r2SCAN on HSE06 geometries predicts that La on Hf's site next to Zr on Hf's site in monoclinic HfO2 in P21/c (charge 0, spin 1/2, about C1 symmetry, nucleus: Hf with 7 O at 2.03 to 2.22 Å, 3.12 Å from the atom with the most spin) (remark: the isotropic part lacks core polarization) has a Hf-177 isotropic HFCC of -7.62 MHz and an axial part (A∥ − A_iso)/2 of the ¹⁷⁷Hf hyperfine tensor of -0.34 MHz.